r2SCAN+rVV10 run on TlAuTe (P213) finished: modulus of rigidity (G) = 1 GPa, modulus of elasticity in tension = 4 GPa
r2SCAN meta-GGA run on TcH (P63/mmc) finished: modulus of rigidity (G) = 221 GPa, modulus of elasticity in tension = 536 GPa
r2SCAN+rVV10 run on Ca2La2Sb2O (I4/mmm) finished: modulus of rigidity (G) = 33 GPa, modulus of elasticity in tension = 83 GPa
r2SCAN meta-GGA run on ZnWMoO7 (P21) finished: modulus of rigidity (G) = 45 GPa, modulus of elasticity in tension = 117 GPa
r2SCAN+U run on ScGaCl2F4 (P1), no spin finished: modulus of rigidity (G) = 18.3 GPa, modulus of elasticity in tension = 48.9 GPa
r2SCAN+rVV10 run on CsAuS3 (P21/c) finished: modulus of rigidity (G) = 7 GPa, modulus of elasticity in tension = 18 GPa
r2SCAN meta-GGA run on Zr2Ni9Pt (P-4m2) finished: modulus of rigidity (G) = 100 GPa, modulus of elasticity in tension = 259 GPa
r2SCAN meta-GGA run on TiCoOsGa (F-43m) finished: modulus of rigidity (G) = 121 GPa, modulus of elasticity in tension = 309 GPa